* MgO (space group Fm-3m), B on Mg's site next to a vacancy of O, charge +1, Cs symmetry: HSE06 at r2SCAN's lattice interatomic distance d_B–O from the defect B, averaged over 2 adjacent O atoms 1.415 Å